DFT results

According to DFT-r2SCAN, SnEuN₂ (space group P3m1, No. 156) (biaxial ε_∥ = +0.8%, (0001) plane) has a mean carrier speed at the Fermi energy of 1.535 10⁵ m/s and a highest spin magnetic moment among all atomic sites of 6.259 μ_B.

According to DFT-r2SCAN, TiWAlC (space group P-6m2) (P-6m2 order with 0% unlike pairs) has a density of states within about 0.4 eV of the Fermi energy of 0.374 states/eV per atom.

At the optB88-vdW level, WS₃ (space group Pm3̄m, No. 221) (biaxial ε_∥ = +3%, (001) plane) shows a mean in-plane stress σ_∥ (positive = tensile) of 5.765 GPa.

According to DFT-r2SCAN, GaInCu₂O₄ (space group C2/m, No. 12) (uniaxial strain ∥ [001]: -1%) has a length of lattice vector a of 11.63 Å, a lattice parameter b of 3.138 Å, a c-axis length of 5.410 Å, a crystallographic density D_x of 6.386 g/cm³, an average nearest-neighbor distance ⟨d_NN⟩ of 1.895 Å and a d_min(Ga–first shell) of 1.970 Å.

According to AM05, beta-brass (ZnCu) (space group Pm3̄m, No. 221) has a density of states within about 0.2 eV of the Fermi energy of 0.243 states/eV per atom and a mean carrier speed at the Fermi energy of 13.53 10⁵ m/s.

At the DFT-PBEsol level, orthorhombic Cu₃LaBa₂O₇ (biaxial ε_∥ = -1.5%, (001) plane) (remark: doubtful) shows a density of states within about 0.4 eV of the Fermi energy of 0.380 states/eV per atom.

At the DFT-PBEsol level, perovskite CdCsF₃ (biaxial ε_∥ = -2%, (001) plane) shows a crystallographic density D_x of 5.815 g/cm³, an average nearest-neighbor distance ⟨d_NN⟩ of 2.381 Å, a d_min(Cs–first shell) of 3.089 Å, a maximum distance from Cs to its first-shell neighbors of 3.145 Å and a strain along the (001) plane normal of 1.509 %. Experimentally, unstrained CdCsF3 (perovskite (cubic), Pm-3m) has a density of 5.639 g/cm³ (298 K, X-ray).

At the PET-MAD-S 1.6 (machine-learned potential) level, Cd₂SSe (space group R3̄m, No. 166) shows an E_form of -0.70 eV per atom.

According to DFT-r2SCAN, Tl₃SbS₃ (space group R3m, No. 160) (strained +4.5% in shear between [0001] and [11̄00]) has a calculated E_g (direct) of 1.450 eV.

At the B3LYP level, TiSiO₄ (space group Cmmm, No. 65) shows a calculated E_g (direct) of 2.990 eV.

At the DFT-HSE06 level, Ga₃PAs₂ (space group P3m1, No. 156) shows a calculated E_g (direct) of 1.385 eV.

At the DFT-PBE level, SnGe (space group P6₃mc, No. 186) shows a total-energy difference E − E_R3̄m of -61.11 meV/atom.

According to DFT-PBEsol, SnHfSr₂O₆ (space group P4/m, No. 83) (+2% (001) biaxial strain, out-of-plane dimension fixed) has an average nearest-neighbor distance ⟨d_NN⟩ of 2.194 Å, a d_min(Sr–first shell) of 2.668 Å and a maximum distance from Sr to its first-shell neighbors of 2.904 Å.

According to AM05, LiGe (space group Immm, No. 71) has a density of states within about 0.2 eV of the Fermi energy of 0.184 states/eV per atom and a mean carrier speed at the Fermi energy of 6.498 10⁵ m/s.

At the MACE-MPA-0 (machine-learned potential) level, TeBr₂ (space group P4₂/mnm, No. 136) (remark: doubtful: it includes the strain energy of another functional's geometry) shows an E_form of -0.36 eV per atom.

According to DFT-PBE, VOF (space group R-3) has a magnetic moment per atom of 0.67 μB/atom.

According to DFT-PBEsol, Ni₂BaAsP (space group I4mm, No. 107) has an E_form of -0.76 eV per atom.

At the GFN1-xTB (tight binding) level, CaF2-type CoSi₂ (uniaxial strain ∥ [111]: +1.2%) (remark: without LO-TO splitting) shows a maximum zone-center phonon frequency (no LO-TO splitting) of 335 cm-1.

According to PET-OMat-S (machine-learned potential), CoNiC2O6 (space group R-3) (remark: without LO-TO splitting) has a maximum zone-center phonon frequency (no LO-TO splitting) of 1392 cm-1.

According to DFT-r2SCAN, SnGeSi₂O₈ (space group Pm, No. 6) (biaxial ε_∥ = -2.25%, (100) plane) has a length of lattice vector a of 4.459 Å, a lattice parameter b of 2.799 Å, a c-axis length of 8.665 Å, a crystallographic density D_x of 5.766 g/cm³, an average nearest-neighbor distance ⟨d_NN⟩ of 1.822 Å and a d_min(Sn–first shell) of 1.971 Å.

At the DFT-r2SCAN level, an ultrathin sheet of MoTeSe (remark: without LO-TO splitting) shows a maximum zone-center phonon frequency (no LO-TO splitting) of 325 cm-1.

According to DFT-PBEsol, TaNb3 (space group Pm-3n) has a cell volume per atom of 18.0 Å^3/atom.

At the DFT-PBEsol level, CrRb₃F₆ (space group I4/mmm, No. 139) shows a highest spin magnetic moment among all atomic sites of 2.702 μ_B.

At the DFT-PBEsol level, Pb2ZrSnO6 (space group P4/mmm) shows an E_form of -1.98 eV per atom.